First-principles data

Au2NiIn (space group I-4m2), on the lattice of Au2AgIn by r2SCAN → net spin moment 0.0 μB per atom
Cd2MnI5Cl (space group Cm, no. 8), under uniaxial strain of -1.5% in the [100] direction by r2SCAN → net spin moment 0.6 μB per atom
Sr2FeAgO6 (space group R-3) by AM05 → net spin moment 0.4 μB per atom
CrS2 (space group P-3m1) by LDA → net spin moment 0.7 μB per atom